Simulation summary

## Sc-Cu-Au-Ag compound Sc4CuAuAg6 (space group I4mm)
HSEsol results
remark: doubtful: it includes the strain energy of another functional's geometry
energy of mixing from Sc2AuAg3 and Sc2CuAg3 in the P4mm structure: -1.011 meV/atom